compound  method  d_reactant(Zn-Cl), leaving ligand [angstrom]  cumulative Wiberg-Mayer bond order of the leaving ligand to the remaining fragment  relaxed force constant of the bond that breaks [N/m]  net Bader charge on the leaving group in the reactant [e]  bond snapping energy (electronic, unrelaxed fragments) [kJ mol⁻¹]
gas-phase reaction ZnCl(OMe) → Zn(OMe) + Cl  PBE0-D3(BJ)  2.065  0.52  270  -0.56  438